First-principles data

formula, symmetry, case, theory, remark, result
argutite (germania), -, "v(Ge), μ_tot(q = -2) = 2 μB, μ_tot(q = -3) = 1 μB", HISS, such values missed their lab check, "vertical emission energy for radiative electron capture at charge state -2 0.88 eV; vertical absorption energy for exciting an electron from the defect at charge -3 to the conduction band 4.12 eV; E_em for hole capture at q = -3 (vertical, if radiative) 0.92 eV; vertical photoionisation energy for hole release from charge state -2 4.16 eV"
diamond-cubic germanium, Fd-3m, "v(Ge)–Sb(Ge) complex, lowest-energy configuration for each charge state", HSE, the spin is unsure, "E(0/-) - E_VBM 0.18 eV; dε(0/-1)/dP, referenced to the VBM 3 meV/GPa; pressure coefficient of E_C − ε(0/-1) 48 meV/GPa"
indium interstitial in amorphous LaAlO3, -, "cell average, taking the minimum-energy configuration from each cell", DD-PBE0 on r²SCAN geometries, not checked against measurements; a learned potential made the glass, E(3+/+) - E_VBM 3.54 eV
SiIN(C(CH3)(NCH3))(CH3) adsorbed on Ni/Si-terminated NiSi(010) (axes b < a < c), -, -, optB88-vdW//rev-vdW-DF2, the same calculation in rev-vdW-DF2 missed its lab check, "formation energy relative to CH4(g), NH3(g), SiH4(g), HI(g) and H2(g) 0.74 eV"
Sn–O bond cleavage in Sn(OH)3-OSn(OH)3 (a cluster model of SnO2) by F⁻ in aqueous solution, -, "4 additional explicit waters, etchant concentration 1 mol/L, via initial coordination of the entering group to the metal", r²SCAN-D4/SMD//B3LYP-D4, "this method missed its lab check; the change with temperature is unreliable; the metal has fewer neighbors than in many solids, so may react far more easily than its film; the metal may hold too few waters; ωB97M-V's barriers on metals are below measured ones; forms with a further bridge, which can be much lower, were left out", log10 of the reaction rate per bond in 1/s from the Eyring equation at 80 °C with 1 M etchant 4.4
rutile tin dioxide, -, "Sb(Sn)–N(O) complex, charge +1, spin 1/2, about Cs symmetry, nucleus: Sn with 5 O at 2.02 to 2.07 Å and 1 N at 2.14 Å, 2.14 Å from the atom with the most spin", PBEsol on HSE06 geometries, -, net spin within the atom's Voronoi cell -0.004 electrons
reactant complex of the gas-phase reaction MoO2(acac)2 + cyclo[NHSiH2NHSiH2] → MoO2(NHSiH2NHSiH2OC(CH3)(CHC(O)(CH3)))(acac), -, singlet; second reactant: a molecular model of a silazane ring of two Si; surface modeled: silicon nitride; acac: acetylacetonate, ωB97M-V//ωB97X-D3(BJ), not checked against measurements; a structure keeps a stray imaginary mode, 298 K enthalpy referenced to the isolated reactants -32.5 kJ mol⁻¹
isolated Au adatom at the B-type step (triangular microfacet) on Zr(0001), -, -, RPBE, the program warned about an electronic state; the slab's magnetism may be an artefact, step-foot site energy referenced to the terrace -0.163 eV